Cr23C6 (space group Fm-3m), Al substituting for Cr (4-fold site), 1 in 23 / PET-OMat-S (machine-learned potential) / ΔE_sub: -0.07 eV
PdSe2 (space group Pa-3, No. 205), substitutional titanium impurity at the palladium site (TiPd), 1 in 8 / LDA (remark: doubtful: it includes the strain energy of another functional's geometry) / ΔE_sub: -1.79 eV
Sn2GeSi (space group P-6m2), Sb substituting for Si, 1 in 8 / HSE06 (remark: doubtful) / ΔE_sub: 0.44 eV
Ba3O8V2 (space group R-3m, No. 166), substitutional erbium impurity at the vanadium site (Er_V), 1 in 8 / r²SCAN (remark: doubtful: it includes the strain energy of another functional's geometry) / ΔE_sub: 4.60 eV
AlPt5Si (space group P4/mmm, No. 123), substitutional cadmium impurity at the aluminum site (CdAl), 1 in 4 / HSE06 (remark: doubtful) / ΔE_sub: 2.24 eV
CoRhRu (space group P3m1, No. 156), substitutional zinc impurity at the rhodium site (ZnRh), 1 in 9 / HSE06 (remark: doubtful: it includes the strain energy of another functional's geometry) / ΔE_sub: -0.49 eV
CGaTi2 MAX phase, substitutional selenium impurity at the carbon site (SeC), 1 in 8 / PET-MAD-S 1.6 (machine-learned potential) / ΔE_sub: 2.21 eV
PtTe2, substitutional tin impurity at the platinum site (SnPt) in a sheet, 1 in 12 / WC (remark: doubtful: it includes the strain energy of another functional's geometry) / ΔE_sub: 0.15 eV
As4Ga5Sb (space group I-4, No. 82), substitutional lead impurity at the gallium site (PbGa) (next to 4 As), 1 in 20 / HSE06 (remark: doubtful) / ΔE_sub: 2.03 eV
Sr2ZnAl3 (space group Cm), Ca substituting for Sr (site 2 of 2), 1 in 8 / PBEsol / ΔE_sub: -0.08 eV
In2NP (space group P3m1), C substituting for P (site 1 of 2), 1 in 8 / LDA (remark: doubtful: it includes the strain energy of another functional's geometry) / ΔE_sub: 2.41 eV
CuLuSe3Sr (space group Cmcm, No. 63), substitutional tellurium impurity at the selenium site (TeSe) (5-fold site), 1 in 18 / HSE06 / ΔE_sub: 0.78 eV